PET-OMat-S (machine-learned potential) run on Al₄NAs₃ (Pmm2) finished: G_H = 44.92 GPa, E_Hill = 113.2 GPa, isotropic Poisson ratio (VRH) = 0.261, Vickers hardness H_V from an empirical formula = 6.783 GPa, longitudinal sound velocity v_l (polycrystalline) = 6.127 km s⁻¹, polycrystalline transverse sound velocity = 3.486 km s⁻¹